DFT results

the gas-phase reaction MgBr2 + H2O → MgBr(OH) + HBr / CCSD(T)//PBE0-D3(BJ) (remark: not checked against measurements) / ΔrH(298 K) 76.9 kJ mol⁻¹
low-density non-crystalline InGaZnO$_4$ (mass density 5.24 g/cm³), Zn atom (bonded to 5 O; to 4 O without the defect; 2.76 Å from the defect) at interstitial H (charge +1; as a hydroxyl; nearest metals Ga at 2.3 Å, Zn at 2.6 Å, Zn at 2.8 Å, Ga at 3.3 Å and In at 3.5 Å) / LAK on r²SCAN geometries (remark: such values missed their lab check; a learned potential made the glass) / ⁶⁷Zn quadrupole coupling C_Q (eQV_zz/h) 8.8 MHz
silanol-terminated SiO$_2$ (α-cristobalite, (101) face) with 4.9 single ≡Si–OH sites per nm², C atom (in C9H23HfN2O; bonded to 3 H and N; 3.0 Å above the adsorbate-free surface's top heavy atom) of the adsorbed product of the step O-Hf(NEtMe)3* + iPrOH → O-Hf(NEtMe)2(OiPr)* + HNEtMe (earlier: Hf(NEtMe)4 binds at O-H and loses NEtMe as HNEtMe), adsorbate coverage of 0.61 per nm² / r²SCAN ΔSCF on r²SCAN+rVV10 geometries (remark: not checked against measurements; the product may have lower forms) / C 1s binding energy shift vs. C bound to 3 H and N in gaseous TEMAH 0.27 eV / initial-state C 1s CLS (ref. C bound to 3 H and N in TEMAH gas) 0.69 eV / final-state contribution to the C 1s core-level shift relative to C bonded to 3 H and N in gas-phase Hf(NEtMe)4 -0.42 eV
Si$_{40}$O$_{40}$N$_{18}$C$_{10}$H$_{14}$ model of amorphous SiOCN with 11 at.% hydrogen, reaction Si-N + HCl → Si-Cl + H-N of one molecule with one Si-N bond, for the bond that gave the lowest TS in the search / r²SCAN on r²SCAN+rVV10 geometries (remark: barely checked against measurements; the glass is a bond-switching model; probably about 0.2 eV too low, to judge by coupled cluster on molecules; the attacked bond doesn't fully break) / activation energy relative to the molecule's lowest-energy state next to the bond 0.07 eV